[ωB97M-V//ωB97X-D3(BJ)] reaction TaO(OH)(g) → Ta(OH)(g) + O(g) (remark: not checked against measurements; spin-contaminated): bond dissociation energy at 0 K = 7.99 eV
[B2GP-PLYP-D3(BJ)//ωB97X-D3(BJ)] gas-phase dissociation AlMe(Me-amd) → Al(Me-amd) + CH3, Me-amd: N,N'-dimethylacetamidinato (remark: not checked against measurements): bond dissociation energy at 0 K = 2.02 eV
[B2GP-PLYP-D3(BJ)//ωB97X-D3(BJ)] gas-phase dissociation Pd(allyl)(NH2) → Pd(allyl) + NH2 (remark: not checked against measurements): bond dissociation energy at 0 K = 3.04 eV
[PBE0-D3(BJ)//ωB97X-D3(BJ)] gas-phase dissociation CH2NMe2 → CH3N(CH)CH3 + H, parent molecule: dimethylaminomethyl radical (remark: not checked against measurements): bond dissociation energy at 0 K = 3.13 eV